First-principles data

HfZrCr4 (space group F-43m), V substituting for Cr, 1 in 16; GGA-PBEsol; near-Fermi-level density of states (DOS, window half-width ≈ 0.4 eV) 0.841 states/eV per atom
TiSnPt2Se8 (space group P3m1), neutral Sn-on-Pt antisite (site 1 of 2), 36-atom cell; HSE06+D3(BJ); near-Fermi-level density of states (DOS, window half-width ≈ 0.4 eV) 0.102 states/eV per atom